Computed values

DFT (r2SCAN) gives a Zn atom (bonded to 5 O; to 4 O without the defect; 3.68 Å from the defect) at an O vacancy holding two H (charge +2; as one H on metal and a hydroxyl; the missing O was bonded to 2 In, 1 Ga and 1 Zn; nearest metals Ga at 1.9 Å, Zn at 2.1 Å, In at 2.3 Å, In at 2.5 Å and Zn at 3.3 Å) in amorphous InGaZnO4 generated with a cooling rate of 3 K/ps (remark: such values missed their lab check; a learned potential made the glass) a quadrupole coupling C_Q of ⁶⁷Zn of 31.8 MHz and a field-gradient asymmetry η of 0.33. ωB97M-V//r²SCAN+rVV10 predicts that the reaction O-H* + Ru(EtCp)2 → O-Ru(EtCp)* + EtCpH (Ru(EtCp)2 = bis(ethylcyclopentadienyl)ruthenium) at a full inhibitor layer of (dimethylamino)dimethyl(3,3,3-trifluoropropyl)silane (bound by SiMe2(C2H4CF3)(NMe2) + H* → SiC5H10F3* + C2H7N; 0.7 per nm²) on methylated amorphous SiO2 (a model of SiOCH), with 2.8 Si-CH3 and 1.4 OH per nm² (1.45 nm² cell) (remark: not checked against measurements; an unconfirmed saddle; includes a rearrangement of the surface; one patch of a glass that a learned potential made; the slab may have a lower form) has a transition-state energy (relative to the separated reactants) of 2.09 eV, an activation barrier (from the adsorbed state) of 2.91 eV and a shift of the transition-state energy by the inhibitor (inhibited less uninhibited surface, each at its best site) of 0.65 eV. r²SCAN on HSE06 geometries predicts that a Vac_O-La_Hf pair in monoclinic hafnia (charge 0, spin 1/2, on the O site with 3 Hf at a mean 2.08 Å, about C1 symmetry, nucleus: O with 4 Hf at 2.15 to 2.29 Å, 2.17 Å from the atom with the most spin) (remark: in a test radical the isotropic part was over 25% off the all-electron value) has an isotropic ¹⁷O hyperfine coupling a of -22.7 MHz and an axial ¹⁷O hyperfine coupling b (A∥ = a + 2b) of -5.87 MHz.